First-principles data

Task: estimate the PBEsol result for a W substitutional on Ta in ScTaO4 (scandium orthotantalate) (I41md, tetragonal) (1 in 6).
Answer: lattice parameter along the a axis 6.722 Å, c-axis length 6.261 Å, average distance from the dopant site to its 6 nearest neighbors 1.973 Å and change in cell volume per atom -0.295 %

Q: What does PBE give for a Zn substitutional on Ga in CaGaGeH (P3m1, trigonal) (1 in 9)?
A: The lattice parameter along the a axis is 4.160 Å, the c-axis length is 4.805 Å, the mean nearest-neighbor distance dNN of the dopant site is 1.751 Å and the change in cell volume per atom is -0.337 %.

Q: What does LDA give for GeN4Si2 (P21/m, monoclinic)?
A: The lattice parameter along the a axis is 7.701 Å, the lattice parameter b is 2.950 Å and the c-axis length is 7.732 Å.

Task: estimate the PBE result for BrClLiNa (R3m, rhombohedral).
Answer: lattice parameter along the a axis 3.947 Å and c-axis length 19.54 Å